HSE06 + transition-state theory with r2SCAN prefactors predicts that interstitial H in amorphous InGaZnO4 of low density (5.53 g/cm³) (mean over sites) (remark: a learned potential made the glass; not checked against measurements; leaves out hops that are too fast for the theory, which lowers the mean) has a common logarithm of the proton jump frequency in s⁻¹ from one O to another over the lowest barrier, charge state +1, at 400 °C of 7.9.
r2SCAN + transition-state theory gives a-InGaZnO (In:Ga:Zn = 1:3:6) with one O atom replaced by Cl (averaged over sites) (remark: a learned potential made the glass; not checked against measurements; a lower hop is often missed; one hop doesn't show how mobile it is) a log10(rate/s⁻¹) of the lowest-barrier Cl hop to a new site, q = +1, T = 100 °C of -2.7, a log10(rate/s⁻¹) of the lowest-barrier Cl hop to a new site, q = +1, T = 250 °C of 1.8 and a log10(rate/s⁻¹) of the lowest-barrier Cl hop to a new site, q = +1, T = 400 °C of 4.4.
HISS + transition-state theory with r2SCAN prefactors predicts that H interstitial in amorphous In-Ga-Sn-O (In:Ga:Sn = 4:1:1) (averaged over sites) (remark: a learned potential made the glass; not checked against measurements) has a common logarithm of the proton jump frequency in s⁻¹ from one O to another over the lowest barrier, charge state +1, at 100 °C of 1.8, a common logarithm of the proton jump frequency in s⁻¹ from one O to another over the lowest barrier, charge state +1, at 250 °C of 5.1 and a common logarithm of the proton jump frequency in s⁻¹ from one O to another over the lowest barrier, charge state +1, at 400 °C of 6.9.
HISS + transition-state theory with r2SCAN prefactors gives H interstitial in amorphous In-Ge-O (In:Ge = 5:1) (averaged over sites) (remark: a learned potential made the glass; not checked against measurements; in r2SCAN it would probably ionise first at some sites) a lg(k/s⁻¹) for the lowest-barrier H jump from metal to metal at 100 °C in charge state -1 of 1.8, a lg(k/s⁻¹) for the lowest-barrier H jump from metal to metal at 250 °C in charge state -1 of 5.1 and a lg(k/s⁻¹) for the lowest-barrier H jump from metal to metal at 400 °C in charge state -1 of 6.9.